Simulation summary

| compound | space group | system | functional | remark | result |
|---|---|---|---|---|---|
| CdZnSiO4 | No. 10 | - | HSE06 | - | computed minimum direct band gap 3.163 eV; median energy of optical excitations 11.87 eV |
| Y3Te2S2 | No. 12 | - | r2SCAN | doubtful: it includes the strain energy of another functional's geometry | E_form -2.00 eV atom⁻¹ |
| Cr2MoVN4 | No. 187 | - | r2SCAN | - | density of states within about 0.2 eV of the Fermi energy 0.466 states/eV per atom |
| NiPtBi3 | No. 11 | - | v2-sregTM | - | computed energy band gap 0.00 eV |
| Ba2ScBiNb2O9 | Cmmm | - | revTPSS | doubtful: it includes the strain energy of another functional's geometry | E_form -2.57 eV atom⁻¹ |
| AuRhSe2 | No. 194 | - | PBEsol | - | stiffness matrix element C44 11.82 GPa; ν (Hill average) 0.382; polycrystalline P-wave velocity 3.825 km/s; S-wave velocity of the polycrystalline material 1.671 km/s; θD from the mean sound velocity 201.5 K |
| MoTe2F | No. 166 | keeping the CrTe2F lattice | PBEsol+DMFT | - | largest long-lived d-shell local moment in the paramagnetic state 0.840 μ_B; max. d-shell μ_inst 1.984 μ_B; mass enhancement m*/m 1.813 |
| C4H3OsO4P | No. 9 | - | HSE06+D3 | - | computed energy band gap 4.22 eV |